V2CrO6 (C2, monoclinic) / DFT-HSE06 / theoretical smallest direct gap 2.74 eV
Fr2V3O8 (P4bm) / DFT-HSE06 / theoretical smallest direct gap 3.09 eV / theoretical band-gap energy (incl. SOC) 3.09 eV